Simulation summary

* (001)-oriented SnNiCu2 surface in Cmcm, orthorhombic, 4.3 Å slab: DFT-PBE mean nearest-neighbour distance 2.541 Å, film thickness (nucleus to nucleus) 2.736 Å, minimum interatomic distance 2.508 Å
* Ni3CoSi8 in Pm-3m, cubic: DFT-r2SCAN DOS within ~0.4 eV of EF 0.160 states/eV per atom
* (010)-oriented TiHfN2 surface in Pmmn, orthorhombic, 4.4 Å slab: DFT-PBEsol specific surface energy 1.62 J/m2
* CuAg5Ge2 in Pmm2, orthorhombic, substitutional Zn impurity at the Ge site (Zn_Ge) (site 1 of 2), 25% Zn-doped: DFT-PBEsol DOS within ~0.4 eV of EF 0.299 states/eV per atom
* AgNiAl in I4mm, (110) surface, 8.5 Å film: DFT-r2SCAN DOS within ~0.2 eV of EF 0.435 states/eV per atom
* Co3Fe in P-6m2, hexagonal, substitutional Ga impurity at the Fe site (Ga_Fe), substituted fraction x = 1/9: MACE-MPA-0 (machine-learned potential) substitution energy -0.84 eV
* (11-20)-oriented Zn4CdS5 surface in R3m, rhombohedral, 3.8 Å slab: PET-MAD-S 1.6 (machine-learned potential) specific surface energy 0.41 J/m2
* MnNbAs2, (10-10) film, about 9 Å thick, with P for the outermost As: DFT-PBE DOS within ~0.2 eV of EF 0.710 states/eV per atom, spin polarisation of the electronic states near the Fermi level -25.42 %, maximum local spin moment 3.275 μB
* Nb2AsP in Imm2, Si substituting for P, 20% Si: DFT-PBEsol (remark: doubtful) DOS within ~0.4 eV of EF 0.341 states/eV per atom
* K3P in P63/mmc, (0001) surface, 20.3 Å film: DFT-PBE calculated lowest direct bandgap 0.329 eV
* Si2GeN4 in P21/m, neutral Ge vacancy, 28-atom cell: DFT-r2SCAN mean radial displacement of the defect's first coordination shell (positive outward) 0.081 Å, largest displacement magnitude among host-lattice atoms 0.213 Å
* Ge2PbSiN4O2 in P1: DFT-PBEsol V/N 14.7 A^3/atom